First-principles data

InGaZnO4 [P2/m], Pt on Ga's site, Ga and Zn ordered in rows, charge +2, spin 1/2, about C1 symmetry, nucleus: Pt with 5 O at 1.85 to 2.03 Å, part of the defect and with the most spin by HSE06 (remark: transition-metal guests' couplings missed their lab check; much of the isotropic part may be the PAW potential's error; the orbital term is left out, and may be large) -> ¹⁹⁵Pt hyperfine A-tensor eigenvalue closest to zero -596 MHz, ¹⁹⁵Pt principal hyperfine coupling constant (second largest in magnitude) -836 MHz, platinum-195 hyperfine interaction principal value of largest magnitude -1482 MHz, core-polarization part of the isotropic ¹⁹⁵Pt hyperfine coupling -916 MHz
diamond cubic Si, Fᵢ-Pt(Si), charge 0, spin 1/2, about Cs symmetry, nucleus: Pt with 4 Si at 2.25 to 2.35 Å, part of the defect and with the most spin by HSE06 (remark: transition-metal guests' couplings missed their lab check; sensitive to the k-mesh; much of the isotropic part may be the PAW potential's error; the orbital term is left out, and may be large) -> ¹⁹⁵Pt hyperfine A-tensor eigenvalue closest to zero 128 MHz, ¹⁹⁵Pt principal hyperfine coupling constant (second largest in magnitude) -660 MHz, platinum-195 hyperfine interaction principal value of largest magnitude -770 MHz, core-polarization part of the isotropic ¹⁹⁵Pt hyperfine coupling -70 MHz